Simulation summary

formula	space group	system	theory	result
monoclinic MgCdZnO3	#8	pressure: 4 GPa	DFT (LDA)	harmonic mean of the directional hole effective masses 0.486 mₑ
monoclinic Ba4Cu2O3Se3	#8	lattice parameters set to Ba4Cu2O3S3 values	DFT-PBE	average nearest-neighbour interatomic distance 2.346 Å; avg. 1NN shell distance (Se site) 2.407 Å